Calculated properties

| compound | symmetry | case | theory | remark | result | experiment |
|---|---|---|---|---|---|---|
| Co3Ru3Al5Ge | Cmm2 | - | LDA | doubtful: it includes the strain energy of another functional's geometry | formation energy -0.6 eV per atom | - |
| TaWIrNi5 | Amm2 | - | r2SCAN+rVV10 | - | density of electronic states g(E) within roughly 0.2 eV on either side of the Fermi level 0.629 states/eV per atom | - |
| Ti4B3C | Pm-3m | - | PBEsol | - | formation energy -0.5 eV per atom | - |
| GaAl5SbAs5 | Pmm2 | - | PET-OMAD-S (machine-learned potential) | - | bulk modulus 63 GPa | - |
| Cd3HgSeS3 | P1 | - | HSE03 | - | calculated bandgap energy 1.1 eV | - |
| CaB2S4 | Cccm | - | MACE-MPA-0 (machine-learned potential) | - | bulk modulus 50 GPa | - |
| Li4In2Al2Se3S5 | P1 | - | PBEsol | - | mass density 3.299 g cm⁻³; mean NN distance 2.358 Å; lattice parameter a 6.753 Å; unit-cell edge length b 6.771 Å; unit cell dimension c 8.129 Å; mean distance between the indium site and the 4 closest atoms 2.511 Å | - |
| Ge3Bi2Se6 | R3m | - | r2SCAN+rVV10 | - | mean atomic volume 26 Å^3/atom | - |
| HfCrN | P4/nmm | - | r²SCAN | - | density of electronic states g(E) within roughly 0.2 eV on either side of the Fermi level 0.491 states/eV per atom | - |
| ZnTe | P6422 | ε_biax = -3.6% in the (11-20) plane, all other strains zero | Stillinger-Weber (force field) | doubtful: it relaxed to a cell whose proportions differ from the given one's by over 8% | strain-induced change in total energy 68.42 meV per atom; half-trace of the in-plane stress tensor (compression negative) -13.20 GPa | - |
| V3NP | I4/mcm | lattice fixed to that of Cr3NP | r²SCAN | - | calculated bandgap energy 0.0 eV | unstrained V3NP (filled Re3B type, Cmcm): band gap = 0 eV (a metal, no gap) |
| NbTiSnS6 | P3m1 | - | LDA | - | calculated bandgap energy 0.0 eV | - |